Computed values

compound	symmetry	system	theory	remark	result
amorphous indium-gallium oxide (2:1 In:Ga)	-	O atom (of a hydroxyl; neighbours In at 2.15 Å (which has 5 O), In at 2.18 Å (7 O), In at 2.32 Å (5 O); H at 1.006 Å; 1.01 Å from the defect) at interstitial H (charge -1; as a hydroxyl; nearest metals Ga at 2.4 Å, In at 2.5 Å, In at 2.7 Å, In at 2.7 Å and In at 2.8 Å)	r2SCAN	not checked against measurements; a learned potential made the glass; metals trap two of the electrons, and in HSE06 such forms are almost never as stable as charge +1; without the cell's charged background, about 0.2 eV higher per unit of positive charge; with the core hole its sign may differ	initial-state chemical shift of the O 1s binding energy from its mean in the defect-free film 0.36 eV; initial-state O 1s core-level shift (CLS) from the same atom's binding energy in the pristine structure 0.59 eV
wurtzite aluminum nitride	P6$_{3}$mc	Ca–Mg defect pair (Ca$_\text{Al}$–Mg$_\text{Al}$), charge +1, spin 3/2, about Cs symmetry, nucleus: N with 2 Al at 1.86 to 1.87 Å, 1 Mg at 2.11 Å and 1 Ca at 2.20 Å, with the most spin	HSE06	a state with opposed spins is lower; the ground state is unsure	¹⁴N principal hyperfine coupling constant (smallest in magnitude) -5.33 MHz; ¹⁴N A-tensor eigenvalue of intermediate magnitude -5.71 MHz; largest-magnitude principal value of the ¹⁴N hyperfine tensor 29.8 MHz; core-polarization contribution to the ¹⁴N isotropic hyperfine coupling constant -11.8 MHz